Simulation summary

With r2SCAN+rVV10, we obtain for a shorted capacitor of tetragonal (P4mm) PbTiO3 (001) between Pt(001) electrodes (25 cation planes thick, ending in TiO2, fcc Pt strained to fit the film, abrupt single-domain model, planes counted from the interface that the polarization points away from) (remark: not checked against measurements) a LDOS at EF (cation plane 19) of 4.2e-05 per eV per cation, a LDOS at EF (cation plane 20) of 1.3e-05 per eV per cation, a LDOS at EF (cation plane 21) of 0.00084 per eV per cation, a LDOS at EF (cation plane 22) of 0.00073 per eV per cation, a LDOS at EF (cation plane 23) of 0.024 per eV per cation and a LDOS at EF (cation plane 24) of 0.044 per eV per cation.